PBEsol run on In2ZnTe2 (P21/m) finished: mean density of states in a window of roughly ±0.2 eV centred on EF = 0.332 states/eV per atom
r2SCAN run on monoclinic AgCNS, shear strain of +4.5% between the [100] and [010] directions finished: electron effective mass = 0.71 m_0
rev-vdW-DF2 run on ZnSc2GeO6 (P-3m1) finished: K0 = 100 GPa
PBEsol run on K5AgO2Se (P4/mmm), -2% strain applied along the [001] axis (remark: doubtful) finished: electron effective mass = 0.56 m_0
PET-MAD-S 1.6+D3(BJ) (machine-learned potential) run on AgHgPS4 (I-4) (remark: without LO-TO splitting) finished: top zone-centre optical mode = 517 cm^-1
HSE06 run on Al3NiRh (P3m1) finished: mean atomic volume = 14.4 Å3/atom
MVS run on indium(II) selenide (I4/mmm), under biaxial strain of -2% in the (110) plane finished: calculated VBM–CBM gap = 0.57 eV [observed: unstrained InSe (γ (InSe-I)): band gap = 1.27 eV (298 K)]
PBEsol run on CaLaFe4Pb4 (P4/mmm) finished: total magnetic moment per atom = 1.00 Bohr magnetons per atom
PBEsol+DMFT run on Pb3FeNb2O9 (P-3m1), on the lattice of Ba3FeNb2O9 finished: calculated VBM–CBM gap = 1.23 eV
HSE03 run on SrMoS3 (Pm-3m), pressure: 4.5 GPa finished: mean atomic volume = 20.3 Å3/atom
LDA run on Ti4S2Se5Te (P3m1) finished: mean atomic volume = 19.7 Å3/atom
EAM (force field) run on Ti2CuAl2 (R3m), -1% uniaxial strain along [0001] finished: mean atomic volume = 16.3 Å3/atom
PBEsol run on Fe2P2N3Br3 (P1) finished: largest on-site spin moment = 2.902 μB
r2SCAN run on Ga4SbAs3 (Cmc2_1) finished: enthalpy of formation = -0.36 eV per atom
r2SCAN+rVV10 run on Ge8SiC7 (P3m1), +1.6% biaxial strain in the (0001) plane, other dimensions held finished: mean density of states in a window of roughly ±0.4 eV centred on EF = 0.224 states/eV per atom, strain energy per atom = 5.489 meV/atom, ⟨σ∥⟩ (tension positive) = 4.204 GPa
PBEsol run on Co5Ag3 (Pmm2) finished: total magnetic moment per atom = 1.05 Bohr magnetons per atom